Calculated properties

According to HSE06 on r²SCAN geometries, a Zn atom (neighbours O at 1.89, 1.91, 1.96 and 2.16 Å; nearest metal In at 3.10 Å; 4.48 Å from the defect) at interstitial H (charge 0; as H on metal; nearest metals Zn at 1.7 Å, In at 2.6 Å, In at 2.8 Å, In at 3.0 Å and Ga at 3.2 Å) in amorphous InGaZnO4 of low density (4.75 g/cm³) (remark: a learned potential made the glass; the structure isn't a minimum in HSE06; this form is never the stable one in HSE06) has a s-projected atomic spin population (PAW sphere) of 0.000 electrons, a p contribution to the atom's net spin in its projector augmented-wave (PAW) sphere of 0.003 electrons and an atomic d spin population ρ_d within the PAW radius of 0.003 electrons. According to PBEsol at r²SCAN's lattice, the P_{i} defect in GaP (charge +1, Cs symmetry, local vibrational mode: the highest of 6 found about its light atoms) (remark: further local modes may be missing) has an ω_harm (64-site cell, 1 k-point) of 470 1/cm.